Simulation summary

compound; system; method; remark; result
a Ga vacancy near the interface of HfO2 on GaAs(110); 3.3 Å into the GaAs from interface 2, the lower (110) face of GaAs against HfO2, at a site bonded to 4 As; hybrid DFT (HSE06); "one site in one model; the defect moves or rebonds away from this site; a broken-symmetry spin state; this method missed its lab check"; effective correlation energy U (negative for negative-U behavior), charge state 0 -0.70 eV
V_N defect in the interface region of Al2O3 on Al0.25Ga0.75N(0001); 6.1 Å into the Al0.25Ga0.75N from interface 2, the N face, (000-1), of Al0.25Ga0.75N against Al2O3, at a site bonded to 4 Ga; DFT (r2SCAN); "one site in one model; the same calculation in HSE06 missed its lab check"; "effective correlation energy U (negative for negative-U behavior), charge state +1 2.26 eV; effective correlation energy U (negative for negative-U behavior), charge state 0 0.09 eV"
near-interface O interstitial in SiO2/Si(111); 0.7 Å into the Si from interface 2, bonded to 2 Si at charge 0, bonded to 2 Si at charge -2; HISS; "one site in one model; its rebonding leaves an atom further out short of a bond; the defect moves or rebonds away from this site; its depth differs with its charge; the same calculation in HSE06 missed its lab check"; effective correlation energy U (negative for negative-U behavior), charge state -1 -2.03 eV
In on Al's site near the interface of Al2O3 on As-terminated In0.5Ga0.5As(001); 5.1 Å into the amorphous Al2O3 from interface 1, the upper As-terminated (001) face of In0.5Ga0.5As against Al2O3, at a site bonded to 5 O; DFT (r2SCAN); "one site in one model; includes a wider rearrangement of the stack; not converged with the cell's size; the same calculation in HSE06 missed its lab check"; effective correlation energy U (negative for negative-U behavior), charge state -1 -0.72 eV
a Si vacancy near the interface of HfO2/SiO2 on Si(110); 4.4 Å into the Si from interface 1, the upper (110) face of Si against SiO2, at a site bonded to 4 Si; hybrid DFT (HSE06); "one site in one model; a nearby site is lower; a lower state of another sort isn't counted; this method missed its lab check"; "effective correlation energy U (negative for negative-U behavior), charge state +1 0.18 eV; effective correlation energy U (negative for negative-U behavior), charge state 0 0.71 eV; effective correlation energy U (negative for negative-U behavior), charge state -1 0.17 eV"
substitutional Zn on an Hf site near the amorphous HfO2/amorphous In3GaZn2O8 interface; 2.5 Å into the amorphous HfO2 from interface 2, at a site bonded to 7 O; HISS; "one site in one model; includes a wider rearrangement of the stack; involves a charge at which the stack's own anions bond to each other; the same calculation in HSE06 missed its lab check"; effective correlation energy U (negative for negative-U behavior), charge state -1 -1.39 eV
near-interface O interstitial in HfO2/Ge(001); 0.5 Å into the Ge from interface 1, the upper (001) face of Ge against HfO2, bonded to 2 Ge at charge +2, bonded to 1 Ge + 1 Hf at charge -2; hybrid DFT (HSE06); "one site in one model; includes a wider rearrangement of the stack; the defect moves or rebonds away from this site; not converged with the cell's size; its depth differs with its charge; this method missed its lab check"; "effective correlation energy U (negative for negative-U behavior), charge state 0 1.73 eV; effective correlation energy U (negative for negative-U behavior), charge state -1 -1.45 eV"
interstitial O in amorphous Ga-Zn oxide (Ga:Zn = 5:1); at a site where it rests at charge 0 as a peroxide ion, with O bonded to Ga at 2.00 Å, Zn at 2.32 Å, and O bonded to Ga at 1.89 Å, Ga at 1.93 Å; HSE06 (relaxed in HSE06); "a learned potential made the glass; not checked against measurements, and a related check on crystals missed; one site in one model"; effective correlation energy U_eff -0.46 eV
a Ga vacancy near the interface of SiO2 on the polar faces of Al0.25Ga0.75N; 5.8 Å into the Al0.25Ga0.75N from interface 1, the metal face, (0001), of Al0.25Ga0.75N against SiO2, at a site bonded to 4 N; TASK; "one site in one model; not converged with the cell's size; an unsure charge correction; the same calculation in HSE06 missed its lab check"; "effective correlation energy U (negative for negative-U behavior), charge state -1 0.47 eV; effective correlation energy U (negative for negative-U behavior), charge state -2 0.35 eV"
C_Si near the SiO2/4H-SiC polar-face interfaces (model 3); 0.8 Å into the 4H-SiC from interface 1, the Si face, (0001), of 4H-SiC against SiO2, at a site bonded to 3 C + 1 O; hybrid DFT (HSE06); "one site in one model; its rebonding leaves an atom further out short of a bond; this method missed its lab check"; effective correlation energy U (negative for negative-U behavior), charge state +1 -0.40 eV
interstitial carbon close to the interface of Al2O3 with the (0001) face of 4H-SiC; 4.4 Å into the amorphous Al2O3 from interface 2, the C face, (000-1), of 4H-SiC against Al2O3, bonded to 1 Al + 2 O at charge +2, bonded to 3 Al + 1 O at charge -2; hybrid DFT (HSE06); "one site in one model; includes a wider rearrangement of the stack; not converged with the cell's size; this method missed its lab check"; "effective correlation energy U (negative for negative-U behavior), charge state +1 -1.11 eV; effective correlation energy U (negative for negative-U behavior), charge state 0 0.90 eV"
interstitial H near the interface of Si2N2O on Si(001); 1.0 Å into the Si from interface 1, bonded to 1 Si at charge +1, bonded to 1 Si at charge -1; hybrid DFT (HSE06); "one site in one model; includes a wider rearrangement of the stack; its depth differs with its charge; this method missed its lab check"; effective correlation energy U (negative for negative-U behavior), charge state 0 -2.38 eV
O interstitial near the amorphous Al2O3/amorphous In3GaZn2O8 interface; 2.3 Å into the amorphous Al2O3 from interface 1, bonded to 2 O at charge +2, bonded to 1 Al + 1 In + 1 Zn at charge -2; DFT (r2SCAN); "one site in one model; the defect moves or rebonds away from this site; not converged with the cell's size; its depth differs with its charge; the same calculation in HSE06 missed its lab check"; effective correlation energy U (negative for negative-U behavior), charge state +1 0.30 eV
near-interface Ge vacancy in SiO2/Si0.5Ge0.5(001) (Si0.5Ge0.5 pseudomorphic to Si); 4.9 Å into the Si0.5Ge0.5 from interface 1, at a site bonded to 2 Ge + 2 Si; HISS; "one site in one model; the same calculation in HSE06 missed its lab check"; effective correlation energy U (negative for negative-U behavior), charge state 0 0.32 eV
V_O near the GeO2/Ge(111) interface; 2.3 Å into the amorphous GeO2 from interface 1, at a site bonded to 2 Ge; TASK; "one site in one model; the same calculation in HSE06 missed its lab check"; effective correlation energy U (negative for negative-U behavior), charge state +1 -0.77 eV
nitrogen vacancy near the a-Al2O3/a-Si3N4 interface; 5.2 Å into the amorphous Si3N4 from interface 2, at a site bonded to 3 Si; HISS; "one site in one model; not converged with the cell's size; the same calculation in HSE06 missed its lab check"; effective correlation energy U (negative for negative-U behavior), charge state -2 -1.10 eV
interstitial hydrogen near the interfaces of a ZrO2/SiO2 bilayer dielectric on Si(001); 1.4 Å into the amorphous ZrO2 from interface 3, the second interface of SiO2 with ZrO2, bonded to 1 O at charge +1, bonded to 2 Zr at charge -1; hybrid DFT (HSE06); "one site in one model; the H stays a proton, with its electrons on the stack's own atoms; not converged with the cell's size; this method missed its lab check"; effective correlation energy U (negative for negative-U behavior), charge state 0 -1.69 eV
a-In-Ga-Zn-O (In:Ga:Zn = 4:1:1) containing an O_i defect; at a site where it rests at charge 0 as a peroxide ion, with O bonded to Zn at 2.08 Å, In at 2.16 Å, and O bonded to In at 2.18 Å, In at 2.31 Å, Zn at 2.36 Å; HISS; "a learned potential made the glass; not checked against measurements, and a related check on crystals missed; a single hole may be bound too weakly; one site in one model"; effective correlation energy U_eff -1.14 eV
In vacancy near the Al2O3/InP(001) interface with In termination; 1.2 Å into the InP from interface 1, the upper cation-terminated (001) face of InP against Al2O3, at a site bonded to 2 O + 2 P; TASK; "one site in one model; the defect moves or rebonds away from this site; includes a wider rearrangement of the stack; not converged with the cell's size; the same calculation in HSE06 missed its lab check"; effective correlation energy U (negative for negative-U behavior), charge state 0 -0.56 eV
oxygen vacancy near the a-La2O3/a-HfO2 interface; 5.7 Å into the amorphous La2O3 from interface 1, at a site bonded to 4 La; hybrid DFT (HSE06); "one site in one model; a lower electronic state wasn't relaxed; a nearby site is lower; a lower state of another sort isn't counted; not converged with the cell's size; this method missed its lab check"; effective correlation energy U (negative for negative-U behavior), charge state 0 0.02 eV
interstitial hydrogen near the interface between amorphous SiO2 and monolayer MoS2; 0.4 Å into the monolayer MoS2 from interface 1, bonded to 1 O at charge +1, bonded to 1 S at charge -1; TASK; "one site in one model; its depth differs with its charge; the same calculation in HSE06 missed its lab check"; effective correlation energy U (negative for negative-U behavior), charge state 0 0.25 eV
oxygen interstitial in melt-quenched amorphous InGaZnO4 (270 K/ps); at a site where it rests at charge 0 as a peroxide ion, with O bonded to Zn at 1.94 Å, Zn at 1.98 Å, and O bonded to Zn at 1.93 Å, In at 2.15 Å; hybrid DFT (HSE06); "a learned potential made the glass; not checked against measurements, and a related check on crystals missed; a single hole may be bound too weakly; one site in one model; includes a lasting rearrangement of the glass"; effective correlation energy U_eff -0.39 eV
antimony on the silicon site near the Si4O5N2/silicon(001) interface; 1.2 Å into the amorphous Si4O5N2 from interface 2, at a site bonded to 1 N + 3 O; HISS; "one site in one model; not converged with the cell's size; the same calculation in HSE06 missed its lab check"; effective correlation energy U (negative for negative-U behavior), charge state 0 0.39 eV
an N vacancy near the interface of Al2SiO5 on GaN(0001); 6.2 Å into the GaN from interface 2, the N face, (000-1), of GaN against Al2SiO5, at a site bonded to 4 Ga; DFT (r2SCAN); "one site in one model; the same calculation in HSE06 missed its lab check"; "effective correlation energy U (negative for negative-U behavior), charge state +2 -0.07 eV; effective correlation energy U (negative for negative-U behavior), charge state +1 2.48 eV; effective correlation energy U (negative for negative-U behavior), charge state 0 0.16 eV"
Ga-site vacancy close to the interface of SiO2 on the polar GaN faces; 0.6 Å into the GaN from interface 1, the Ga face, (0001), of GaN against SiO2, at a site bonded to 3 N + 1 O; DFT (r2SCAN); "one site in one model; a nearby site is lower; a lower state of another sort isn't counted; includes a wider rearrangement of the stack; the same calculation in HSE06 missed its lab check"; effective correlation energy U (negative for negative-U behavior), charge state -2 0.86 eV
near-interface V_As in a pseudomorphic In0.5Al0.5As/In0.5Ga0.5As(001) heterostructure; 0.7 Å into the In0.5Ga0.5As from interface 1, at a site bonded to 1 Al + 1 Ga + 2 In; TASK; "one site in one model; the same calculation in HSE06 missed its lab check"; "effective correlation energy U (negative for negative-U behavior), charge state +2 -0.52 eV; effective correlation energy U (negative for negative-U behavior), charge state +1 1.48 eV; effective correlation energy U (negative for negative-U behavior), charge state 0 0.03 eV; effective correlation energy U (negative for negative-U behavior), charge state -1 0.46 eV"
N on Si's site near the interface of pseudomorphic Si0.75Ge0.25 on Si(001); 7.9 Å into the Si0.75Ge0.25 from interface 1, at a site bonded to 1 Ge + 3 Si; hybrid DFT (HSE06); "one site in one model; this method missed its lab check"; effective correlation energy U (negative for negative-U behavior), charge state 0 0.42 eV
near-interface H interstitial in HfO2/Si(001); 7.9 Å into the Si from interface 2, the lower (001) face of Si against HfO2, bonded to 2 Si at charge +1, bonded to 1 Si at charge -1; TASK; "one site in one model; its depth differs with its charge; the same calculation in HSE06 missed its lab check"; effective correlation energy U (negative for negative-U behavior), charge state 0 0.01 eV
Si on Hf's site near the interface of monoclinic HfO2(001) on amorphous SiO2; 0.4 Å into the monoclinic HfO2 from interface 2, at a site bonded to 7 O; TASK; "one site in one model; includes a wider rearrangement of the stack; the same calculation in HSE06 missed its lab check"; effective correlation energy U (negative for negative-U behavior), charge state 0 5.27 eV
near-interface V_Al in a pseudomorphic Al0.25Ga0.75N/GaN(0001) heterostructure; 4.2 Å into the Al0.25Ga0.75N from interface 1, the Ga face, (0001), of GaN against Al0.25Ga0.75N, at a site bonded to 4 N; hybrid DFT (HSE06); "one site in one model; this method missed its lab check"; "effective correlation energy U (negative for negative-U behavior), charge state -1 0.38 eV; effective correlation energy U (negative for negative-U behavior), charge state -2 0.31 eV"
interstitial O in amorphous In-Zn oxide (In:Zn = 5:1); at a site where it rests at charge 0 as a peroxide ion, with O bonded to In at 2.12 Å, In at 2.19 Å, and O bonded to In at 2.18 Å, In at 2.42 Å; DFT (r2SCAN); "a learned potential made the glass; not checked against measurements, and a related check on crystals missed; a single hole may be bound too weakly; one site in one model"; effective correlation energy U_eff -0.62 eV
Ge interstitial near the interface between HfO2/SiO2 and Si0.75Ge0.25(001) strained to Si; 2.3 Å into the amorphous SiO2 from interface 4, the lower (001) face of Si0.75Ge0.25 against SiO2, bonded to 3 O at charge +2, bonded to 1 H + 1 O + 1 Si at charge 0; TASK; "one site in one model; the defect moves or rebonds away from this site; the same calculation in HSE06 missed its lab check"; effective correlation energy U (negative for negative-U behavior), charge state +1 -0.89 eV